First-principles data

Compound & Space group & Case & Theory & Remark & Result \\
\hline
3C-SiC & - & Pd_i diffusion, path: the lowest for long-range travel, charge 0 & GGA-PBEsol & not checked against measurements & migration energy barrier 1.83 eV \\
bixbyite In2O3 & Ia-3 & Ge_i diffusion, path: the lowest for long-range travel, charge +4 & HSE & depends on the cell's size; not checked against measurements & migration energy barrier 1.27 eV \\
Cu_ad on fcc Cu(111) & - & ideal cut & RPBE & the same calculation in r2SCAN missed its lab check & migration energy barrier 0.05 eV; activation energy of diffusion, formation plus migration 0.75 eV \\
adatom of titanium on the D022-ordered Al3Ti(101) surface terminated by aluminum & - & ideal cut, lowest-energy termination & GGA-PBEsol & the same calculation in r2SCAN missed its lab check on pure metals' adatoms; its lowest form is Ti on Al's site plus Al adatom; may include the magnetism of the slab's underside; uses lower magnetic states in which it wasn't relaxed & migration energy along [010] 1.18 eV; Q_∥ (E_f + E_m) for diffusion parallel to [010], stoichiometric crystal at 300 °C 2.67 eV; diffusion barrier along [010] measured from the lowest-energy metastable state on the pathway 0.90 eV; saddle-point energy for hopping along [010], referenced to the unreconstructed defect 0.68 eV \\